Task: estimate the GGA-PBEsol result for Li4OBrCl (Cmcm).
Answer: energy of mixing from Li4OBr2 and Li4OCl2 in the I4/mmm structure 5.519 meV/atom